Mg₂Sn₂Sr (I4/mmm), +2.4% uniaxial deformation along [110], cell otherwise fixed / hybrid DFT (HSE06) / softest optical mode frequency at q = 0 (negative if unstable) 32.21 cm⁻¹
GaInS₂ (Pmn2₁), -2.4% [010] uniaxial strain / DFT-PBEsol (remark: doubtful: it relaxed to a cell whose proportions differ from the given one's by over 8%) / softest optical mode frequency at q = 0 (negative if unstable) 47.71 cm⁻¹ / orientation-averaged phonon thermal conductivity at room temperature 5.376 W/(m·K) / mean κ_lat of the monoisotopic crystal at room temperature 5.415 W/(m·K)
LiSTeY (R3̄m) / hybrid DFT (HSE06) / softest optical mode frequency at q = 0 (negative if unstable) 59.81 cm⁻¹
CGeV₂ (R3̄m) / hybrid DFT (HSE06) / softest optical mode frequency at q = 0 (negative if unstable) 99.55 cm⁻¹
ZrPt2Se4Te2 (P-3m1) / rVV10 / softest optical mode frequency at q = 0 (negative if unstable) 25.04 cm⁻¹
Ga4Al3N7 (R3m), on the lattice of Sc4Al3N7 / DFT (r2SCAN) / softest optical mode frequency at q = 0 (negative if unstable) 56.03 cm⁻¹
BeSe (P3̄m1) / rev-vdW-DF2 / softest optical mode frequency at q = 0 (negative if unstable) 88.49 cm⁻¹ / c-axis component of the lattice thermal conductivity tensor at room temperature 2.491 W/(m·K)
Ga₄S₄SeTe (Imm2), in the unit cell of Al₄S₄TeSe / DFT-PBEsol / softest optical mode frequency at q = 0 (negative if unstable) 50.48 cm⁻¹ / one-third of the trace of the high-frequency dielectric tensor 6.271 / long-wavelength refractive index n_∞ averaged over polarisation directions 2.504
Pb₄S₂SeTe (Pmmm) / DFT-PBEsol / softest optical mode frequency at q = 0 (negative if unstable) -54.66 cm⁻¹
Mg2NCl (P63/mmc) / DFT (r2SCAN) / softest optical mode frequency at q = 0 (negative if unstable) 56.41 cm⁻¹ / orientation-averaged phonon thermal conductivity at room temperature 10.68 W/(m·K) / lattice thermal conductivity κ_⊥ (normal to c) at room temperature 13.04 W/(m·K) / c-axis component of the lattice thermal conductivity tensor at room temperature 5.958 W/(m·K) / mean κ_lat of the monoisotopic crystal at room temperature 11.23 W/(m·K)
PdSiTe (F-43m) / DFT-PBEsol / softest optical mode frequency at q = 0 (negative if unstable) 139.4 cm⁻¹ / dimensionless electron–phonon coupling λ_el-ph 0.249 / average distance an electron travels between collisions at room temperature 9.990 nm
CdSSeTe₂Zn₃ (Cm) / PET-MAD-S 1.6 (machine-learned potential) / softest optical mode frequency at q = 0 (negative if unstable) 58.05 cm⁻¹
Bi₂HgSn (I4̄2d) / PET-OMat-S (machine-learned potential) / softest optical mode frequency at q = 0 (negative if unstable) 15.23 cm⁻¹
As₂CaLaPd₂ (P3̄m1), +3.6% uniaxial deformation along [112̄0], cell otherwise fixed / PET-OMat-S (machine-learned potential) / softest optical mode frequency at q = 0 (negative if unstable) 56.94 cm⁻¹
SiN2 (Pa-3), -2% uniaxial strain along [111] / N12 / softest optical mode frequency at q = 0 (negative if unstable) 416.2 cm⁻¹ / one-third of the trace of the high-frequency dielectric tensor 5.366 / long-wavelength refractive index n_∞ averaged over polarisation directions 2.316 / birefringence Δn (n_e − n_o) -0.029
S₂Si (Pnnm) / DFT (r2SCAN) / softest optical mode frequency at q = 0 (negative if unstable) -184.2 cm⁻¹
Ag2MnPbS4 (I-42m) / hybrid DFT (HSE06) (remark: doubtful: it relaxed to a cell whose proportions differ from the given one's by over 8%) / softest optical mode frequency at q = 0 (negative if unstable) 43.91 cm⁻¹
LiBiOSe (P4/nmm), -0.75% biaxial strain in the (001) plane / r²SCAN+D3(BJ) / softest optical mode frequency at q = 0 (negative if unstable) 46.95 cm⁻¹ / one-third of the trace of the high-frequency dielectric tensor 7.717 / long-wavelength refractive index n_∞ averaged over polarisation directions 2.778
MgO2 (Pa-3), -1.5% biaxial strain in the (001) plane, other dimensions held / PBEsol+D3(BJ) / softest optical mode frequency at q = 0 (negative if unstable) 214.1 cm⁻¹ / one-third of the trace of the high-frequency dielectric tensor 3.057 / long-wavelength refractive index n_∞ averaged over polarisation directions 1.748
Al₆As₄InSb₃ (C2/m), at p = 2 GPa / DFT (r2SCAN) / softest optical mode frequency at q = 0 (negative if unstable) 47.58 cm⁻¹
PbSn₂Te₃ (P3̄m1) / DFT (r2SCAN) / softest optical mode frequency at q = 0 (negative if unstable) -33.53 cm⁻¹
AgAuBaF₆ (C2) / vdW-DF-C09 / softest optical mode frequency at q = 0 (negative if unstable) 56.23 cm⁻¹
CaCu₄In (F4̄3m), +1.5% [001] uniaxial strain / BLYP / softest optical mode frequency at q = 0 (negative if unstable) 90.96 cm⁻¹
AsRhSe (P2₁3) / DFT-PBEsol / softest optical mode frequency at q = 0 (negative if unstable) 123.0 cm⁻¹ / one-third of the trace of the high-frequency dielectric tensor 21.12 / long-wavelength refractive index n_∞ averaged over polarisation directions 4.596 / birefringence Δn (n_e − n_o) 0.000
CGe₈Sn (R3m) / DFT (r2SCAN) / softest optical mode frequency at q = 0 (negative if unstable) 42.87 cm⁻¹
CsCuI₂ (P4/nmm) / hybrid DFT (HSE06) / softest optical mode frequency at q = 0 (negative if unstable) -52.08 cm⁻¹
CoO₂Pb₂Se₂Zn (P3m1) / SevenNet-0 (machine-learned potential) (remark: not the ground state) / softest optical mode frequency at q = 0 (negative if unstable) 26.45 cm⁻¹
AgCl₆IrK₂ (P3̄m1), -0.5% [11̄00] uniaxial strain / MACE-MPA-0 (machine-learned potential) / softest optical mode frequency at q = 0 (negative if unstable) -29.10 cm⁻¹
2H-MoTe2 (P63/mmc) / rVV10 / softest optical mode frequency at q = 0 (negative if unstable) 22.88 cm⁻¹
O₄PtSn (Cmmm) / MACE-MPA-0 (machine-learned potential) / softest optical mode frequency at q = 0 (negative if unstable) 46.92 cm⁻¹
Al₅Mn (P6̄2m), (0001) plane strained biaxially by +0.5% / PET-OMat-S (machine-learned potential) / softest optical mode frequency at q = 0 (negative if unstable) 118.8 cm⁻¹
C₃MoNTi₃ (Amm2) / SevenNet-l3i5 (machine-learned potential) / softest optical mode frequency at q = 0 (negative if unstable) 117.1 cm⁻¹